Calculated properties

According to DFT (LDA), Ba2Ta2Se2OF2 (space group I4/mmm, tetragonal) has a near-Fermi-level density of states (DOS, window half-width ≈ 0.2 eV) of 0.403 states/eV per atom.
According to DFT-PBEsol, FePd2Rh (space group I-4m2, tetragonal) (at 4 GPa) has a net spin moment of 0.92 μB/atom.